Calculated properties

Compound; Symmetry; Functional; Result
Cu2VO3(PO4); Cm; r2SCAN; magnetic moment 0.00 μB/atom
GaAl3Te6; P1; r2SCAN; volume 32.6 Å³/atom